Computed values

Calculations on Pb2LaNbO6 in Pmm2 (-3% axial strain in the [001] direction) with GGA-PBE yield an electron effective mass of 0.41 m_e.